DFT results

LDA on r2SCAN+rVV10 geometries gives the 180° domain boundary on (10-10) in wurtzite Ga0.815Sc0.185N (the zigzag inversion boundary IDB*, one random arrangement of 216 sites) (remark: not checked against measurements) a domain wall energy per unit area of 254 mJ/m² and a mean barrier for uniform one-step translation of the domain wall without kinks or nuclei of 433 mJ/m².

LDA on r2SCAN+rVV10 geometries gives the 180° domain wall on (010) in polar orthorhombic (Pca21) HfO2 (with the tetragonal pattern reversed and the polar layers in register, which is locally Pbca, at +1% biaxial strain across the polar axis) (remark: not checked against measurements) a domain wall energy per unit area of -23.5 mJ/m² and a wall-migration energy barrier for a single step of the entire wall, with O moving across the cation plane of 252.3 mJ/m².